1. Ta3Mo2CN4 (P3m1, trigonal): DFT-HSE06 average DOS within approximately ±0.2 eV of the Fermi level 0.168 states/eV per atom, Voigt–Reuss–Hill shear modulus 252.2 GPa, aggregate Young's modulus Y (VRH) 618.0 GPa, C11 695.3 GPa, C12 203.9 GPa, C13 178.2 GPa
2. intermetallic Mg4PdCu2 (R-3m, rhombohedral): r2SCAN+SOC average DOS within approximately ±0.2 eV of the Fermi level 0.346 states/eV per atom
3. ZnAs2 (zinc arsenide) (P-3m1, trigonal): SCAN+rVV10 average DOS within approximately ±0.2 eV of the Fermi level 0.335 states/eV per atom, mean magnitude of the group velocity on the Fermi surface 9.708 10⁵ m/s
4. SnSSe (R3m, rhombohedral), at the lattice parameters of WSSe: HSE06+D3(BJ) average DOS within approximately ±0.2 eV of the Fermi level 0.311 states/eV per atom
5. intermetallic TaRhCo2 (P4/mmm, tetragonal), (100)-plane biaxial strain: -3%, cell clamped out of plane: DFT (LDA) average DOS within approximately ±0.2 eV of the Fermi level 0.816 states/eV per atom, mean magnitude of the group velocity on the Fermi surface 3.255 10⁵ m/s
6. Sc4BiSe3 (scandium bismuth selenide) (Pmmm, orthorhombic), uniaxially strained by +2.4% along [010]: DFT (LDA) average DOS within approximately ±0.2 eV of the Fermi level 0.599 states/eV per atom
7. PbCdSTe (I-4m2): v2-sregTM average DOS within approximately ±0.2 eV of the Fermi level 0.056 states/eV per atom
8. Ti2GaC (R3m): HISS+SOC average DOS within approximately ±0.2 eV of the Fermi level 0.213 states/eV per atom, mean magnitude of the group velocity on the Fermi surface 6.257 10⁵ m/s
9. intermetallic Ta5V4Co (P4/mmm, tetragonal), at the lattice parameters of Ta5Mn4Co: DFT-PBEsol average DOS within approximately ±0.2 eV of the Fermi level 1.189 states/eV per atom
10. intermetallic Mg2NiCd (Fm-3m, cubic): DFT-PBEsol average DOS within approximately ±0.2 eV of the Fermi level 0.395 states/eV per atom, mean magnitude of the group velocity on the Fermi surface 8.507 10⁵ m/s, Voigt–Reuss–Hill shear modulus 26.97 GPa, aggregate Young's modulus Y (VRH) 72.01 GPa, C11 84.48 GPa, C12 67.06 GPa
11. ordered InSn0.5Ge0.5Se2 (P2/m, monoclinic): SOGGA average DOS within approximately ±0.2 eV of the Fermi level 0.443 states/eV per atom
12. MgLaFe2Sb2 (magnesium lanthanum iron antimonide) (P-3m1, trigonal): DFT-r2SCAN average DOS within approximately ±0.2 eV of the Fermi level 0.518 states/eV per atom, electron spin polarization in an energy window around EF -89.15 %, maximum spin magnetic moment on a single atom 2.679 μ_B
13. Ru (Im-3m): DFT-HSE06 average DOS within approximately ±0.2 eV of the Fermi level 1.134 states/eV per atom, mean magnitude of the group velocity on the Fermi surface 6.917 10⁵ m/s, total energy with respect to the face-centered cubic phase 571.5 meV per atom
14. intermetallic Mg2Ni2Al (Immm, orthorhombic), sheared by +2.25% between the [001] and [100] axes: DFT (LDA) average DOS within approximately ±0.2 eV of the Fermi level 0.436 states/eV per atom
15. Mn2Ge (manganese germanide) (P63/mmc, hexagonal), ε_biax = +1.5% in the (0001) plane: MS2 average DOS within approximately ±0.2 eV of the Fermi level 0.541 states/eV per atom, electron spin polarization in an energy window around EF -26.35 %, maximum spin magnetic moment on a single atom 2.829 μ_B
16. SnHgZnTe3 (tin mercury zinc telluride) (I4mm, tetragonal), at a pressure of 1 GPa: DFT-HSE06 average DOS within approximately ±0.2 eV of the Fermi level 0.272 states/eV per atom